Computed values

Task: estimate the r²SCAN result for Hg2ZnSeTe2 in P3m1 (at 4 GPa) (remark: doubtful).
Answer: extinction coefficient at 589 nm 0.876